Computed values

compound	space group	case	theory	theoretical band gap E_g [eV]
Y2IrNi	Fm-3m	(110) surface, 7.1 Å film	DFT-HSE06	0.00
Y4HfN5(1 1 0) surface	I4/m	5.3 Å thick	DFT-HSE06	0.00
SrCuGa2Al(1 0 0) surface	I-4m2	6.3 Å thick	MS-B86bl	0.00
Ga2Ti2O7(0 1 0) surface	P2_1/c	9.8 Å thick	HSEsol	4.33